Computed values

We ran ωB97M(2)//PBE0-D3(BJ) on the gas-phase reaction Ti(OEt)4 + H2 → TiH(OEt)3 + EtOH (remark: not checked against measurements) and found that its ΔH_rxn at 298 K is 138.8 kJ/mol.

When NH adsorbed on TiN(111), with a full layer of NH in the places of the next N (not dissociated, surface concentration 1.08E14 cm-2) is calculated with vdW-DF2 (remark: not checked against measurements; an idealized termination; a bond of the surface opens), the adsorption energy (negative if bound) is -3.43 eV.

When SrNb4O6 (P4/mmm) (r²SCAN geometry) is calculated with LAK + Boltzmann transport with a constant relaxation time (remark: the same calculation in r2SCAN missed its lab check on Hall coefficients for a constant mean free path; the mean Hall coefficient's sign depends on the scattering that is assumed; so anisotropic that a polycrystal's value can lie far from the mean; numerically unsure, as it hardly conducts in one direction), the normal Hall coefficient at 295 K (low field along a, negative for n-type conduction) is -3.12 ×10⁻¹⁰ m³/C, the ordinary weak-field Hall coefficient at 295 K with the field along the c axis (negative for electron-like carriers) is -2.64 ×10⁻¹⁰ m³/C and the direction-averaged initial slope dρ_H/dB of the ordinary Hall resistivity at 295 K (negative if electron-like) is -2.96 ×10⁻¹⁰ m³/C.

When an In atom (bonded to 6 O at 2.07 to 2.49 Å) in amorphous InGaZnO4 of low density (5.53 g/cm³) (defect-free, quenched sample 2) is calculated with r²SCAN (remark: such values missed their lab check, which had only other elements; a learned potential made the glass), the ¹¹⁵In nuclear quadrupole coupling constant (C_Q) is -201 MHz and the EFG asymmetry parameter η is 0.77.

When the gas-phase dissociation CH3CHFCH3 → iPr + F (parent molecule: 2-fluoropropane) is calculated with B2GP-PLYP-D3(BJ)//ωB97X-D3(BJ) (remark: not checked against measurements), the bond cleavage energy at 0 K is 4.81 eV.

We ran HISS on V_O–2H complex near the interface of a-SiO2 on a-InGaZnO4 (0.3 Å into the a-SiO2 from interface 1) (remark: one site in one model; the passivant doesn't stay bonded at the defect; its depth differs with its charge; the same calculation in HSE06 missed its lab check) and found that its (+4/+2) charge transition level above the a-InGaZnO4 VBM is 2.04 eV.

When gaseous HfOF2 (name: difluorooxohafnium) is calculated with binary-encounter-Bethe (BEB) theory on Hartree-Fock orbitals with an ωB97M-V threshold (remark: not checked against measurements; Hartree-Fock's electronic state may differ from DFT's), the 100 eV total electron ionisation (EI) cross-section is 7.32 Å², the 200 eV total electron ionisation (EI) cross-section is 6.50 Å², the 500 eV total electron ionisation (EI) cross-section is 4.19 Å² and the 1000 eV total electron ionisation (EI) cross-section is 2.64 Å².

When the Cl_C–Va_C complex in 4H-silicon carbide (P6_3mc) (both defect sites at hexagonal (h) C positions, net magnetization 0 μB in charge state +1 and 1 μB in charge state 0) is calculated with DD-r2SCAN (remark: such values missed their lab check), the vertical emission energy for radiative electron capture at charge state +1 is 0.28 eV, the vertical defect-to-conduction-band transition energy, initial charge 0 is 1.63 eV, the classical (Franck-Condon) emission energy for radiative hole capture at charge 0 is 1.87 eV and the vertical hole photoionization energy of the defect in charge state +1 is 3.23 eV.

When a Ga atom (neighbours O at 1.80, 1.85, 1.87 and 1.88 Å; nearest metal Zn at 3.02 Å) in amorphous oxide with a metal composition of In:Ga:Zn = 2:2:1 (pristine structure from quench run 7) is calculated with r²SCAN (remark: not checked against measurements; a learned potential made the glass), the Ga 1s BE shift (initial state only) vs. mean Ga BE of the defect-free film is -0.50 eV.

We ran PBEsol on r2SCAN geometries on the shifted (110) antiphase boundary in zinc(II) sulfide (F-43m) (after in-plane rigid-body translation from the ideal configuration) (remark: not checked against measurements) and found that its fault energy per unit area is 519 mJ/m².

We ran r2SCAN + T-matrix and Boltzmann transport on interstitial N in zinc-blende GaAs (F-43m) (charge -1, no free-carrier scattering, 1e20 defects/cm³, 300 K, relaxation-time approximation) (remark: this method missed its lab check on dopants that give free carriers; the defect's scattering is probably a little low; rough, as an atom is too loosely held to be harmonic) and found that its frequency up to which the spectral thermal conductivity integrates to 50% of κ_lat is 2.3 THz and its phonon mean free path Λ corresponding to a normalized cumulative thermal conductivity of 50% is 69 nm.

We ran ωB97M-V/C-PCM//B3LYP-D4 on the reaction of F⁻(aq) with the low-k SiOCH model cluster SiF3-CH3 that breaks the Si–C bond (2 extra explicit H2O, [etchant] = 1 M, associative pathway) (remark: this method missed its lab check; no saddle was found, so a constrained structure stands in for it; in ωB97M-V/SMD it lies below a neighboring minimum, so is no barrier from that side) and found that its G_rel of the 1st TS (forming Si–F bond, 25 °C, zero at separated reactants) is 35.9 kJ/mol.